DFT results

When PbBiAsS$_{5}$ (space group #2) is calculated with r2SCAN, the calculated smallest direct gap is 1.887 eV.
We ran HSE06+D3 on Hf$_{3}$PtSe$_{8}$ (space group #1) (-1% (001) biaxial strain) and found that its calculated smallest direct gap is 1.139 eV, its E$_{strained}$ − E$_{unstrained}$ is 1.218 meV atom⁻¹ and its average in-plane stress (σ$_{xx}$ + σ$_{yy}$)/2 (tensile > 0) is -0.725 GPa.
We ran DD-PBE0 on Mg$_{2}$ZnHgSe$_{4}$ (space group #8) (-1% [100] uniaxial strain) and found that its calculated smallest direct gap is 1.982 eV.
When K$_{3}$RbCl$_{8}$F$_{4}$ (space group #139) is calculated with PBEsol, the calculated smallest direct gap is 2.304 eV.
When MgHgZnSe3 (space group P63mc) (at 6 GPa) is calculated with LDA, the calculated smallest direct gap is 0.554 eV.
When CsAgCdSe$_{2}$ (space group #119) is calculated with RS-DDH, the calculated smallest direct gap is 1.820 eV and the median of the optical transition energies is 6.259 eV.
When double perovskite Cs$_{2}$AgAsCl$_{6}$ (space group #225) (in the Cs$_{2}$AgSbCl$_{6}$ lattice) is calculated with HSE06, the calculated smallest direct gap is 3.264 eV.
We ran HSE06 on GaBP$_{2}$ (space group #115) (in the GaBAs$_{2}$ lattice) and found that its calculated smallest direct gap is 1.795 eV.
When HfSSe (space group #186) is calculated with DD-RSH-CAM, the calculated smallest direct gap is 2.350 eV.
We ran DD-RSH-CAM on tetrafluorobenzene (C$_{6}$H$_{2}$F$_{4}$) (space group #14) (at 4 GPa) and found that its calculated smallest direct gap is 7.305 eV.
When PbB2ZrO6 (space group R-3) is calculated with HSEsol, the calculated smallest direct gap is 5.469 eV and the directional harmonic mean hole mass ⟨1/m$_{h}$*⟩⁻¹ is 1.634 m_0.
We ran HSE06+D3(BJ) on ZrP$_{2}$O$_{6}$Cl$_{2}$ (space group #164) and found that its calculated smallest direct gap is 5.922 eV.
When hcp argon is calculated with RS-DDH, the calculated smallest direct gap is 14.07 eV. Experiment gives Ar (fcc, Fm-3m) a band gap of 14.15 eV.
We ran HSE06+D3(BJ) on WSn2S4Se2 (space group P-6m2) and found that its calculated smallest direct gap is 1.287 eV.
When ordered Mg$_{0.8}$Zn$_{0.2}$S (space group #160) (+0.75% [11$\bar{2}$0] uniaxial strain) is calculated with GW (G₀W₀@r2SCAN), the calculated smallest direct gap is 4.432 eV.
We ran HSE06+D3 on C$_{5}$N$_{4}$ (space group #161) (at 3 GPa) and found that its calculated smallest direct gap is 7.093 eV.